DFT results

saddle-point configuration for an inward N hop at the Al-terminated RuAl(100) surface, 1.4 N atoms/nm², between its most stable site on the surface and that up to 2.15 Å deep; rev-vdW-DF2; vibrational frequency of N in the fixed host (lower of two modes across the path) 392 cm⁻¹; vibrational frequency of N in the fixed host (higher of two modes across the path) 717 cm⁻¹
excess nitrogen atom in a-WSi<sub>2</sub>, in one cell, at the most stable site, with nearby atoms Si 1.87, Si 1.87, Si 1.92, W 2.16, W 2.17 Å away; r2SCAN (remark: a learned potential made the glass); vibrational frequency of N in the fixed host (lowest of three modes) 502 cm⁻¹; vibrational frequency of N in the fixed host (middle of three modes) 588 cm⁻¹; vibrational frequency of N in the fixed host (highest of three modes) 640 cm⁻¹
excess nitrogen atom in a-TiSi, in one cell, at the highest saddle of the easiest endless path, with nearby atoms Ti 1.93, Si 1.95, Si 2.01, Ti 2.02, Ti 2.04 Å away; r2SCAN (remark: a learned potential made the glass; no mode is imaginary here, as the unstable one also moves the host); vibrational frequency of N in the fixed host (lowest of three modes) 193 cm⁻¹; vibrational frequency of N in the fixed host (middle of three modes) 442 cm⁻¹; vibrational frequency of N in the fixed host (highest of three modes) 599 cm⁻¹